Compound, Case, Theory, Remark, Isotropic ⁶⁹Ga hyperfine coupling a [MHz], Axial ⁶⁹Ga hyperfine coupling b (A∥ = a + 2b) [MHz]
zinc-blende gallium phosphide, "ruthenium substitutional on gallium (Ru_{Ga}), charge -1, spin 1, about C3v symmetry, nucleus: Ga with 4 P at 2.37 to 2.38 Å, 3.84 Å from the atom with the most spin, mean of 3 alike", r2SCAN on HSE06 geometries, the ground state is unsure; the isotropic part lacks core polarization; in a test radical the isotropic part was over 25% off the all-electron value, 64.0, 2.37
sapphire (alumina), "gallium-silicon pair (Ga_{Al}–Si_{Al}), charge 0, spin 1/2, about C3 symmetry, nucleus: Ga with 3 O at 1.96 Å, part of the defect and with the most spin", HSE06 hybrid DFT, this charge is never the stable one; the isotropic part lacks core polarization, 9008, 6.77